Computed values

Compound	Space group	Case	Theory	Remark	Result
aluminum nitride (AlN)	-	W(Al) center, charge state +2, 1 unpaired electron, free-carrier scattering neglected, defect concentration 1 × 10²⁰ cm⁻³, T = 300 K, RTA	PBEsol (partly with r2SCAN force constants) + T-matrix and Boltzmann transport	the same calculation in r2SCAN missed its lab check on dopants that give free carriers; the defect's scattering is probably a little low; leaves out scattering by the defect's spin or reorientation; from a small supercell, whose images affect the defect strongly; the force constants are rough; sensitive to a small gap between the defect's levels	phonon frequency at 50% cumulative lattice thermal conductivity 6.7 THz; MFP at the 50% point of the phonon thermal conductivity accumulation function 37 nm
otherwise clean GaSb(110)	-	reaction C(CH3)3* → H* + CH2C(CH3)2(g) (β-hydride elimination; the group's β H atom goes to a surface Sb atom that is bonded to its site) at two bonded surface atoms (Ga-C(CH3)3 and bare Sb), 1.58 nm² cell	r2SCAN+rVV10	-	d(H–Sb) at the TS (bond formed) 1.79 angstrom; transition-state interatomic distance of the C–H bond broken in the reaction 1.89 angstrom; R(Ga-C) in the transition-state geometry, shorter of the two bonds broken 2.11 angstrom; TS bond length of the longer of the two Ga–C bonds that are cleaved 2.88 angstrom; lower limit of the transition-state imaginary frequency 847 cm^-1
titanium monosilicide (TiSi)	Pnma, no. 62	S(i) migration, along [010], where transport is fastest, 1 bar S2 atmosphere, treated as an ideal dilute solution without compound formation	r2SCAN+rVV10 + harmonic transition-state theory on rescaled r2SCAN geometries and vibrations	not checked against measurements	log₁₀[Φ/(atoms m⁻¹ s⁻¹)] at 100 °C -34.1; log₁₀[Φ/(atoms m⁻¹ s⁻¹)] at 400 °C -11.2; log₁₀[Φ/(atoms m⁻¹ s⁻¹)] at 800 °C -0.6
amorphous phase of In-Ga-Zn-O with 2:1:3 cation stoichiometry	-	Ga atom (bonded to 5 O at 1.90 to 2.00 Å), defect-free quenched configuration #3	LAK on r2SCAN geometries	such values missed their lab check; a learned potential made the glass	NQCC C_Q for Ga-71 22.4 MHz
α-cristobalite SiO2(101) slab with 4.9 single Si–OH groups per square nanometer of surface	-	reaction Y-O-H* + Sn(NMe2)4 → Y-O-Sn(NMe2)3* + HNMe2 (next cycle's ligand exchange; following O-H* + YCp3 → O-Y(C5H5)2* + CpH and then O-Y(C5H5)2* + H2O → O-Y(C5H5)(OH)* + CpH and then O-Y(C5H5)(OH)* + H2O → O-Y(OH)2* + CpH; the grafted Y is bonded to three O and one OH of the surface), periodic cell with a 1.63 nm² cross section	transition-state theory on rev-vdW-DF2//r2SCAN+rVV10	r2SCAN+rVV10 missed its lab check on barriers; a barrierless path may exist; a surface group had already gained or lost an atom, unlike in the equation; the starting fragment isn't quite the equation's	base-10 log of the elementary-step rate constant, in s⁻¹, from the adsorbed initial state at 100 °C 10.6; base-10 log of the elementary-step rate constant, in s⁻¹, from the adsorbed initial state at 200 °C 11.1; base-10 log of the elementary-step rate constant, in s⁻¹, from the adsorbed initial state at 300 °C 11.5; base-10 log of the elementary-step rate constant, in s⁻¹, from the adsorbed initial state at 400 °C 11.7
a single Rh adatom at a B step (with a triangular microfacet) of Ir(111)	-	-	GGA-PBEsol	the same calculation in r2SCAN+rVV10 missed its lab check on barriers	terrace hopping barrier, upper terrace 0.251 eV; energy barrier for hops parallel to the step, at its lower edge 0.748 eV; barrier for adatom descent by rolling over the step edge, from the upper-edge site 0.470 eV; ES barrier for descent by hopping, E_saddle(step) − E_saddle(terrace) 0.062 eV; activation energy for step descent via the exchange mechanism, starting at the upper edge 0.810 eV; step-edge (Ehrlich–Schwoebel) barrier for interlayer exchange, descent saddle minus terrace saddle 0.402 eV
reactant complex of the gas-phase oxidative addition Rh(EtCp)(CO) + CH3CH2I → Rh(C2H5)(EtCp)I(CO)	-	spin singlet	ωB97M-V//ωB97X-D3(BJ)	not checked against measurements	enthalpy relative to the separated reactants at 298 K -114.4 kJ/mol
SiH4* → SiH3* + H* on Ru/Si-terminated CsCl-type RuSi(110) with 8.2 Cl/nm² preadsorbed	-	simulation cell of 0.97 nm² in the surface plane	rev-vdW-DF2	this method missed its lab check on clean surfaces' barriers; the surface itself rearranges; the layer has a lower arrangement that the search missed; the layer rearranges into a higher form than its reference, and a lower one may exist; the search may have missed a lower arrangement of the layer	activation energy from the adsorbed reactant 0.38 eV